adsorbate-free wurtzite-structure ZnO(10-10), ordered monolayer of the carboxylic acid C7H5F9O2 (R-COOH → RCOO* + H*, R = 1H,1H,2H,2H-perfluorohexyl, H* on a surface anion), 2.98 molecules per nm², 1 per cell
functional: rev-vdW-DF2
number of gauche defects in the tails: 0 per cell
average number of bonds anchoring the adsorbate to the surface: 2 per molecule
mean bonding distance between oxygen in the molecule and zinc in the surface: 2.01 angstrom

clean Si(111)-(2×2) adatom surface, band of the Si-P stretch of PH2 bonded to Si (mixed with the motion of the slab's own bonds; one mode per cell) at the reacting site after the step PH3(g) → PH2* + H* (at an adatom and the nearest rest atom (bare Si and bare Si)), 1.5 nm² cell
functional: r²SCAN+rVV10
remark: not checked against measurements; the product may have lower forms
infrared intensity per cell for polarization perpendicular to the surface: 1.2 km/mol

2H-MoTe2 (P63/mmc) with Ta on 12.5% of the Mo sites (1.6×10²¹ cm⁻³), bulk layered crystal, periodic array of neutral dopants, at the undoped r2SCAN+rVV10 lattice, no spin-orbit coupling
functional: HSE06 on r²SCAN+rVV10 geometries
remark: not checked against measurements; the band is ill-defined at some k-points
Ta-projected weight of the band at EF: 11 %

Bi at the Σ5 symmetric tilt grain boundary with [001] tilt axis and (310) GB plane in bcc Mo, most stable site, one solute atom per 0.78 nm²
functional: r²SCAN
shortest Bi-Mo distance from the solute: 2.72 angstrom
net Bader charge of the Bi solute: -0.34 e
atomic volume of the Bi solute (Voronoi): 19.0 Å^3

β-Si3N4(0001) slab with 6.0 NH2 and 6.0 NH surface sites per nm², reaction N-H* + Ti(C5Me5)(OMe)3 → N-Ti(C5Me5)(OMe)2* + MeOH (first ligand exchange), 1.50 nm² cell
functional: HSE06-D3(BJ)//r²SCAN+rVV10
remark: r2SCAN+rVV10 missed its lab check on barriers
E(TS) − E(adsorbed reactants): 1.42 eV
transition-state energy relative to the separated reactants: 0.43 eV
reverse barrier from the adsorbed products: 0.98 eV
effective activation barrier E_eff (maximum height of any state above any preceding state, desorption included): 1.42 eV

tetragonal hafnium orthosilicate (I4_1/amd), Pd_Si center
functional: r²SCAN with HSE06 band edges
remark: the carriers may be the host's own; a charge may not be stable
most positive thermodynamically stable charge state: 2 e

wurtzite aluminum nitride, Ru_Al center, charge +2, spin 1/2, about Cs symmetry, nucleus: Al with 4 N at 1.87 to 1.96 Å, 3.2 Å from the atom with the most spin
functional: r²SCAN on HSE06 geometries
²⁷Al nuclear quadrupole coupling constant (NQCC): 6.65 MHz
Voronoi atomic spin population ρ: 0.008 electrons

SiH2Cl2* → SiH2Cl* + Cl* on Ni/Si-terminated NiSi(111) with 1.9 EtCp/nm² preadsorbed, 1.54 nm² cell
functional: RPBE//rev-vdW-DF2
remark: not checked against measurements; an adsorbed state may be short-lived
ΔE_rxn (species adsorbed separately): -1.44 eV

cubic ordered Ga0.875Al0.125As (F-43m), H_i center, an ordered alloy
functional: r²SCAN with HSE06 band edges
remark: a lower state may be missing; spin-orbit coupling matters here, and is left out
(+1/−1) thermodynamic transition level above the valence band edge: 0.80 eV
(+1/−1) thermodynamic transition level below the conduction band edge: 0.68 eV

α-cristobalite SiO2(101) surface with 4.9 single silanol groups per nm², band of the antisymmetric Hf-N stretch of N bonded to two C and Hf (mixed with the rock of CH3 bonded to N; symmetric N-C stretch of CH3 bonded to N; one mode per cell) at the reacting site after the step Zn-O-H* + Hf(NMe2)4 → Zn-O-Hf(NMe2)3* + HNMe2 (earlier: ZnMe2 binds at O-H and loses Me as CH4, then H2O replaces the grafted group's Me with OH, releasing CH4), 1.6 nm² cell
functional: PBEsol
remark: not checked against measurements; the product may have lower forms
infrared intensity per cell for polarization perpendicular to the surface: 0.8 km/mol

gas-phase abstraction reaction of F atoms with In(CH3)3 to give In(CH2)(CH3)2 and HF
functional: CCSD(T)//ωB97X-D3(BJ)
enthalpy of reaction at 298 K: -148.8 kJ mol⁻¹

Zn_Hf near the a-HfO2/a-InGa3Zn2O8 interface, 1.3 Å into the amorphous HfO2 from interface 2, at a site bonded to 6 O
functional: TASK
remark: one site in one model; a metastable level in HSE06; not converged with the cell's size; the same calculation in HSE06 missed its lab check
-1/-2 CTL referenced to the VBM of amorphous InGa3Zn2O8: 0.40 eV